First-principles data

Calculations on trimethylgallium adsorbed on a full inhibitor layer of butanethiol (bound by BuSH + OH* → C4H9S* + H2O; 3.3 per nm²) on a-HfO2 slab with 6.7 surface OH per nm² (cell footprint 1.19 nm²) with transition-state theory on HSE06-D3(BJ)//r²SCAN+rVV10 (remark: not checked against measurements; one patch of a glass that a learned potential made; with estimated vibrations) yield an Arrhenius activation energy for molecular desorption (250 °C) of 1.02 eV, a base-10 logarithm of the rate constant for desorption of the intact molecule in s⁻¹ at 150 °C of 7.8, a base-10 logarithm of the rate constant for desorption of the intact molecule in s⁻¹ at 250 °C of 10.1 and a base-10 logarithm of the rate constant for desorption of the intact molecule in s⁻¹ at 350 °C of 11.7.